Task: estimate the r2SCAN+rVV10 result for the reaction [C4H10O3P]H* + HfCl4 → [C4H10O3P]HfCl3* + HCl at a full inhibitor layer of butylphosphonic acid (bound by BuPO3H2 + OH* → PC4H10O3* + H2O; 4.5 per nm²) on hydroxylated monoclinic ZrO2(-111), with 4.5 bridging OH per nm² (1.33 nm² cell) (remark: an unconfirmed saddle; the reference layer relaxed to a lower form).
Answer: Bader charge of the reacting O atom at the transition state -1.43 e, Bader charge of the reacting H atom at the transition state 0.50 e, Bader charge of the reacting Hf atom at the transition state 2.48 e and Bader charge of the reacting Cl atom at the transition state -0.52 e

Task: estimate the HISS result for hydrogen interstitial (H_i) in amorphous InGaZnO<sub>4</sub> (remark: a learned potential made the glass; not checked against measurements; leaves out levels buried in the valence band; some of its traps are shallow in r2SCAN, and may ionise in a larger cell).
Answer: standard deviation over sites of the filled Kohn-Sham defect level (charge -1, as a hydroxyl beside two trapped electrons) 0.62 eV

Q: What does r2SCAN+rVV10 give for the band of the bend of OH bonded to Si (one mode per cell) at the reacting site after the step O-H* + SiPh(OMe)3 → O-SiPh(OMe)2* + MeOH on amorphous SiO2 with 4.1 OH per nm² (1.5 nm² cell) (remark: such values missed their lab check in r2SCAN+rVV10; one small patch, and a learned potential made the glass; the product may have lower forms)?
A: The harmonic vibrational wavenumber ν̃ is 1082 cm⁻¹.

Q: What does DFT-PBEsol give for rammelsbergite (NiAs<sub>2</sub>) (at the r2SCAN equilibrium geometry, lattice constants ordered c < a < b)?
A: The average Fermi velocity is 5.59 ×10⁵ m/s.